First-principles data

Q: What does r²SCAN give for H at the Σ5 (001) twist grain boundary in fcc Rh (one solute atom per 0.72 nm²) (remark: not checked against measurements)?
A: The free surface segregation energy E_seg (bulk Rh interstitial reference, most stable site on either fracture surface, exothermic negative) is -0.88 eV.

Q: What does r²SCAN+rVV10 give for C at the coincidence interface of Rh(111) with two sheets of graphene (one solute atom per 0.81 nm², matched at 13:16 surface cells, rotated by 13.9°, graphene strained by -1.6% and -1.6%) (remark: not checked against measurements; an idealized interface, with no sites tried inside the graphene; the host has moments that may be an artifact; may not be fully relaxed)?
A: The free-surface segregation energy from an interstitial site in bulk Rh (negative if bound), solute on the Rh fracture surface is -0.76 eV.

Task: estimate the r²SCAN result for oxygen at the coincidence-lattice interface of rhodium (111) with the nitrogen-terminated (0001) face of WC-type TaN (one solute atom per 1.00 nm², matched at 16:13 surface cells, rotated by 13.9°, TaN strained by 1.5% and 1.5%) (remark: not checked against measurements; an idealized interface, with no sites tried inside the TaN; the fracture surfaces are metastable; the host has moments that may be an artifact).
Answer: free-surface segregation energy from an interstitial site in bulk Rh (negative if bound), solute on the Rh fracture surface -3.24 eV